Simulation summary

- intermetallic In4Ga2Bi [Cmmm, orthorhombic]: r²SCAN avg. Bader charge (In) 0.19 e, avg. Bader charge (Ga) -0.21 e, avg. Bader charge (Bi) -0.32 e
- Eu2O2(CN2) [P-3m1]: r²SCAN magnetic moment at the Eu site 5.95 Bohr magnetons, magnetic moment at the O site -0.11 Bohr magnetons
- Ca4RhAg2 [R-3m]: r²SCAN atomic volume 26.5 Å³ per atom
- rubidium cobalt rhodium selenide (Rb3CoRh2Se6) [C2/m, monoclinic]: r²SCAN selenium 4p occupation number per atom 4.6, normalized first moment of the occupied Se 4p projected density of states about the VBM -2.87 eV
- Mg2AlGe [P21/m]: r²SCAN avg. Bader charge (Mg) 1.53 e, avg. Bader charge (Al) -0.36 e, avg. Bader charge (Ge) -2.70 e
- C1 N2 O2 Yb2 [P-3m1, trigonal]: r²SCAN electron effective mass 37.00 m0
- cubic Laves phase YbFe2: r²SCAN plasma frequency 1.93 eV, √⟨v_F²⟩ 1.56 ×10⁵ m/s, product of resistivity and mean free path 22.0 ×10⁻¹⁶ Ω m²
- potassium silver magnesium fluoride (K3Ag2MgF9) [P4/mmm, tetragonal]: r²SCAN R at λ = 450 nm 1 %, R at λ = 550 nm 57 %, R at λ = 633 nm 63 %, R at λ = 650 nm 62 %
- RbGa3Br8 [C2/m]: r2SCAN+rVV10 rubidium 4p occupation number per atom 6.0, normalized first moment of the occupied Rb 4p projected density of states about the VBM -9.74 eV, gallium 4s occupation number per atom 1.3, normalized first moment of the occupied Ga 4s projected density of states about the VBM -4.74 eV, gallium 4p occupation number per atom 1.3, bromine 4p occupation number per atom 5.3
- B1 Na1 O3 Ra1 [C2/m, monoclinic]: r²SCAN boron 2p occupation number per atom 1.1, normalized first moment of the occupied B 2p projected density of states about the VBM -3.75 eV, oxygen 2p occupation number per atom 5.2, normalized first moment of the occupied O 2p projected density of states about the VBM -2.12 eV
- BaBr2·2H2O [C2/c]: r2SCAN + SOC r²SCAN energy gap with spin-orbit interaction 5.01 eV
- manganese chromium telluride (MnCrTe3) [R-3, rhombohedral]: r2SCAN+rVV10 plasma frequency 2.16 eV, √⟨v_F²⟩ 4.08 ×10⁵ m/s, product of resistivity and mean free path 46.3 ×10⁻¹⁶ Ω m², minimum plasma energy ħω_p 2.07 eV, maximum plasma frequency 2.33 eV, resistivity × MFP along the best axis 42.4 ×10⁻¹⁶ Ω m²
- cesium silver sulfide (CsAg7S4) [P4/n, tetragonal]: r²SCAN cesium 5p occupation number per atom 6.0, normalized first moment of the occupied Cs 5p projected density of states about the VBM -8.45 eV, silver 4d occupation number per atom 9.8, normalized first moment of the occupied Ag 4d projected density of states about the VBM -3.91 eV, sulfur 3p occupation number per atom 5.0, normalized first moment of the occupied S 3p projected density of states about the VBM -2.95 eV
- intermetallic Cr2IrPt [Pmm2, orthorhombic]: r²SCAN net magnetization 0.00 μB/atom
- potassium magnesium manganese chloride (KMgMnCl5) [C2/c, monoclinic]: HSE theoretical direct band gap 5.73 eV
- Ag2 O4 P1 [I4/mmm, tetragonal]: r²SCAN net magnetization 0.10 μB/atom
- intermetallic Ba3CuIn [C2/m, monoclinic]: r²SCAN Ba-5d N(EF) per eV per Ba atom 0.69, Cu-3d N(EF) per eV per Cu atom 0.035, In-5s N(EF) per eV per In atom 0.040, In-5p N(EF) per eV per In atom 0.80
- intermetallic Y4HfIn5 [P4/mmm, tetragonal]: r²SCAN net magnetization 0.00 μB/atom
- Y5O4(TeO3)2Br3 [C2/m]: r²SCAN formation energy -2.82 eV/atom
- TiNb2Au [P4/mmm]: r²SCAN mean Bader atomic volume of titanium 10.8 Å^3, mean Bader atomic volume of niobium 17.1 Å^3, mean Bader atomic volume of gold 24.1 Å^3
- V2MoPt8 [C2/m]: r²SCAN formation energy -0.44 eV/atom
- C18H24N2O4Pd [P-1, triclinic]: r2SCAN+rVV10 electron effective mass 24.00 m0
- Br8 Ge1 In3 Tl3 [R-3m, rhombohedral]: r2SCAN+rVV10 atomic volume 37.1 Å³ per atom
- lanthanum iridium iodide (La7IrI12) [R-3, rhombohedral]: r2SCAN+rVV10 formation energy -1.59 eV/atom